Computed values

Pt(111) with a terrace F coverage of 0.9 nm⁻², etch step *PtF2 + *F → PtF3(g) (the Pt is an adatom, and takes F from the terrace), 1.07 nm² slab cell by RPBE//r2SCAN+rVV10 (remark: not checked against measurements; its electronic state is in doubt) => Ea 0.65 eV, reverse activation energy from the adsorbed products 1.16 eV
AlN with dual cation substitution by Mg (16.7%) and Ta (8.33%) in the layered-hexagonal (h-BN-type) phase, layers held planar, fully relaxed, single Al36Mg8Ta4N48 SQS by r2SCAN+rVV10 => ECN(Al) 4.6, average length of bonds to Al 1.957 Å, ECN(Mg) 4.8, average length of bonds to Mg 2.075 Å, ECN(Ta) 4.8, average length of bonds to Ta 2.002 Å